* Ag₂Al₂Se₃Te (C2), substitutional Sb impurity at the Te site, 1 of 4 replaced: r2SCAN substitution energy 1.58 eV
* barium zinc antimonide (BaZn₂Sb₂) (P-3m1), (10-11) slab, 10.5 Å thick film: LDA calculated lowest direct band-gap energy E_dir 0.508 eV
* NbOBrI₂ (C2/m): optB88-vdW calculated widest DOS gap near the Fermi level E_F 0.625 eV, calculated HOMO-LUMO gap 0.625 eV
* niobium selenide (Nb₅Se₄) (I4/m), substitutional N impurity at the Se site, 1 of 12 replaced: rev-vdW-DF2 near-Fermi-level density of states (DOS, window half-width ≈ 0.4 eV) 0.538 states/eV per atom
* scandium hafnium nitride (Sc₂Hf₂N₃) (P-1), neutral C at an interstitial site, supercell size: 28 atoms: r2SCAN largest host-atom relaxation distance 0.093 Å
* Ti₂Mo₂CN (Imm2), (010) slab, 4.2 Å thick film: LDA calculated E_g 0.00 eV
* HgZn7SeTe7 (Pm): r2SCAN unit-cell edge length a 7.483 Å, b lattice parameter 4.314 Å, unit cell dimension c 14.20 Å
* In₄Ga₄P₇As (P1), neutral missing In atom (site 1 of 4), 32-atom supercell, referenced to the pure elements: optPBE-vdW (remark: doubtful: it includes the strain energy of another functional's geometry) ΔE_f 2.65 eV
* Mg3In2Ga3 (C2/m): PBEsol near-Fermi-level density of states (DOS, window half-width ≈ 0.4 eV) 0.388 states/eV per atom
* cesium copper silver oxide (Cs₂CuAgO₂) (Fmmm): PBEsol formation enthalpy -0.89 eV/atom
* RbAgCdSe2 (I-4m2): PET-MAD-S 1.6 (machine-learned potential) G_VRH 11.38 GPa, isotropic Young's modulus in the Voigt–Reuss–Hill (VRH) scheme 29.81 GPa, ν_H 0.309, polycrystalline longitudinal sound velocity 2.717 km s⁻¹, transverse elastic wave velocity in the polycrystal 1.428 km s⁻¹, Debye temperature derived from elastic moduli 157.4 K
* Mg-Zr compound Mg₃Zr₄ (P6₃/m), (0001) slab, 5.0 Å thick film: r2SCAN mean nearest-neighbor separation 2.958 Å, slab thickness between the outermost nuclei 2.703 Å, shortest interatomic distance 2.833 Å
* lanthanum copper cobalt phosphide (LaCuCoP₂) (I-4m2): r2SCAN (remark: doubtful: it relaxed to a cell whose proportions differ from the given one's by over 8%) incompressibility 110 GPa
* Sr2Pt8Sb5P7 (P1): r2SCAN energy of mixing ΔE_mix (reference states: SrPt₄Sb₆ and SrPt₄P₆, both in space group C2/c) 74.30 meV/atom
* V-Mo-Al compound V₆MoAl (Amm2), substitutional Ga impurity at the Al site, 1 of 4 replaced: TM near-Fermi-level density of states (DOS, window half-width ≈ 0.4 eV) 1.112 states/eV per atom
* Ca-Zn compound Ca₅Zn₃ (Fmmm), substitutional Ag impurity at the Zn site (site 2 of 3), 1 of 12 replaced: r²SCAN+SOC (remark: doubtful: it includes the strain energy of another functional's geometry) substitution energy -0.16 eV
* Zr-Al-Fe-Au compound Zr₂AlFe₇Au₂ (Cmm2), closely spaced impurity pair: HSE06 (remark: doubtful: it includes the strain energy of another functional's geometry) energy change ΔE on forming the pair from isolated defects 0.184 eV
* InAl₂NP₂ (I-4m2): MACE-MPA-0+D3(BJ) (machine-learned potential) formation enthalpy -0.53 eV/atom
* barium copper oxide (Ba₃Cu₂O₆) (I4/mmm), (101) slab, 7.7 Å thick film: PBEsol work function Φ 4.57 eV
* Mg₃Zr₂TaZn₃Sn₃ (P-1): PET-MAD-S 1.6 (machine-learned potential) incompressibility 83 GPa
* cesium cadmium bismuth bromide (CsCdBiBr₆) (P312), substitutional In impurity at the Cd site, 1 of 6 replaced: r²SCAN+D4 cell spin magnetic moment 1 μB, highest spin magnetic moment among all atomic sites 0.404 μB
* Rh-Ni-Au-In compound RhNiAuIn (F-43m), substitutional Cd impurity at the Au site, 1 of 8 replaced: vdW-DF3-opt1 near-Fermi-level density of states (DOS, window half-width ≈ 0.4 eV) 0.580 states/eV per atom
* orthorhombic TlO₄Cl, (001) slab, 3.7 Å thick film: LDA E_vac − E_CBM 3.22 eV
* BeZn₃SeS₃ (R3m): PBEsol static k value 8.9